1. monoclinic HfZrO4(001) [ferroelectric hafnia (100)]/Ca2Ge(001) junction: r²SCAN+rVV10 work of separation 1.30 J/m², shortest distance across 2.30 Å, interface dipole 1.13 eV
2. monolayer HfNI stacked on monolayer PtSe2: r²SCAN+rVV10 with HSE06 band edges electron barrier from the lower sheet into the upper 0.183 eV
3. monolayer MoTe2 on HfN(100): r²SCAN+rVV10 unrelaxed work of separation 1.560 J/m², spacing 3.015 Å, work function of the contact 2.299 eV, change of vacuum level on adding the sheet 1.933 eV
4. NdGaO3(100)/SiC(110) [F-43m] junction: r²SCAN+rVV10 work of separation 3.74 J/m², shortest distance across 1.67 Å, interface dipole -0.96 eV
5. film of Na(110) on WSi2(101) (molybdenum disilicide structure): r²SCAN+rVV10 work of separation 1.67 J/m², work of adhesion (at most twice the metal's surface energy) 0.53 J/m², contact angle 0 degrees, spacing 2.03 Å
6. monolayer SnS on PdTe2: r²SCAN+rVV10 with HSE06 band edges (remark: this method failed a lab check: a barrier's change between two contacts, against spectra) electron barrier 1.294 eV, hole barrier 0.843 eV
7. ScAs–GaAs(001) interface: r²SCAN with HSE06 band edges (remark: this method failed a lab check: a barrier's change between two contacts on one III–V crystal; this method failed a lab check: a barrier's change between two nitrides or other such compounds on Si or Ge) electron barrier 1.06 eV, hole barrier 0.17 eV [experiment: ScAs on GaAs: Schottky barrier for electrons = 0.81 eV (n-type)]
8. NdCd(111)/HfTe2(0001) junction: r²SCAN+rVV10 work of separation 1.31 J/m², shortest distance across 3.05 Å, contact potential -2.42 eV
9. BaMgF4(010)/Ge(110) junction: r²SCAN+rVV10 work of separation 0.43 J/m², shortest distance across 2.46 Å, interface dipole -0.65 eV
10. Pt(111) on WSi2(001) (molybdenum disilicide structure): r²SCAN+rVV10 spacing 1.84 Å
11. AlInAs2(001) [zincblende (100)]/SrTiN2(001) junction: r²SCAN+rVV10 work of separation 0.77 J/m², shortest distance across 2.10 Å, interface dipole 1.33 eV
12. F-43m ZnS(100) on F-43m GaP(100), fit 2: HSE06 valence offset (film less substrate) -0.68 eV [experiment: the interface of ZnS with GaP: valence band offset = 0.83 eV (GaP's edge is the higher)]
13. amorphous Hf0.6B0.4O1.8 on top of 4H-SiC: r²SCAN with hybrid band edges (remark: a learned potential made the glass) hole barrier 2.541 eV
14. film of Sr(001) on MgF2(110) (rutile structure): r²SCAN+rVV10 (remark: this method failed its lab check) work of separation 0.64 J/m², work of adhesion (at most twice the metal's surface energy) 0.64 J/m², contact angle 58 degrees
15. Zn0.9375Cd0.0625Te/InAs on InAs(110): HSE06 + SOC hole barrier from the first layer into the second -0.101 eV, calculated first layer's gap 1.920 eV, calculated second layer's gap 0.300 eV
16. Ti3Sb–6H-SiC(0001) interface: r2SCAN interface energy 0.92 J/m²
17. BaAg5(11-21)/AlGaN2(100) [wurtzite (11-20)] junction: r²SCAN+rVV10 (remark: this method failed a lab check: work of separation) work of separation 1.32 J/m²
18. Pt3Pb–β-Ga2O3(100) interface: r2SCAN interface energy 1.09 J/m²
19. P-3m1 CaMg2Bi2(10-11) on Pnnm FeSe2(010): r²SCAN+rVV10 work of separation 0.67 J/m², shortest distance across 2.53 Å, interface dipole -1.22 eV
20. film of Ca(111) on Nb2C(01−12) (anti-CdI2 structure): r²SCAN+rVV10 work of separation 2.01 J/m², work of adhesion (at most twice the metal's surface energy) 1.12 J/m², contact angle 0 degrees, spacing 2.12 Å
21. Ni2Si–Ga2AsSb(001) interface: r²SCAN with HSE06 band edges (remark: this method failed a lab check: a barrier's change between two contacts on one III–V crystal; this method failed a lab check: a barrier's change between two nitrides or other such compounds on Si or Ge) electron barrier 0.19 eV, hole barrier 0.22 eV
22. P63/mmc Hf(0001) on Fm-3m Li2Te(111): r²SCAN+rVV10 shortest distance across 2.71 Å, interface dipole 2.50 eV
23. GaAs(110)/MgSe(100) heterointerface: r²SCAN+rVV10 with HSE06 band edges valence offset (film less substrate) 1.32 eV, conduction offset (film less substrate) 0.08 eV
24. film of Pd(111) on WC-terminated W2C(110) (ζ-Fe2N structure): r²SCAN+rVV10 work of separation 4.19 J/m², work of adhesion (at most twice the metal's surface energy) 3.78 J/m², contact angle 0 degrees, spacing 1.62 Å
25. film of Bi(0001) on B-terminated ZrB2(0001) (aluminium diboride structure): r²SCAN+rVV10 work of separation 1.55 J/m², contact angle 0 degrees, spacing 2.19 Å
26. Ba3SnO(100)/CaMoO4(001) junction: r²SCAN+rVV10 shortest distance across 2.62 Å, interface dipole -1.38 eV
27. film of crystalline IrNi on amorphous HfO2, with 4.5 interfacial O atoms per nm²: r2SCAN (remark: a learned potential made the glass; this method failed its lab check) effective work function 5.377 eV
28. GaAs0.75P0.25–In0.0625Al0.9375As0.625P0.375 heterointerface, strained to GaAs (001): HSE06 + SOC electron barrier from the first layer into the second -0.129 eV, hole barrier from the first layer into the second 0.603 eV, calculated first layer's gap 1.506 eV, calculated second layer's gap 1.980 eV
29. film of crystalline Al3Hf on amorphous ZrO2, with 2 interfacial O atoms per nm²: r²SCAN with HSE06 band edges (remark: a learned potential made the glass; doubtful) hole barrier 4.301 eV
30. Sr0.5Pb0.5TiO3–KNb0.25Sb0.75O3 heterointerface, strained to PbTiO3 (001): a dielectric-dependent hybrid + SOC (remark: this method failed a lab check: barrier for electrons) electron barrier from the first layer into the second -0.861 eV
31. RuO2(110)/PdS2 monolayer: r²SCAN+rVV10 unrelaxed work of separation 0.537 J/m², spacing 2.014 Å, work function of the contact 5.474 eV, change of vacuum level on adding the sheet -0.250 eV
32. Ta2N(11-2-1) deposited on AgScSe2(10-12): r²SCAN+rVV10 with HSE06 band edges (remark: this method failed a lab check: a barrier's change between two metals on one substrate) electron barrier 0.27 eV, hole barrier 1.08 eV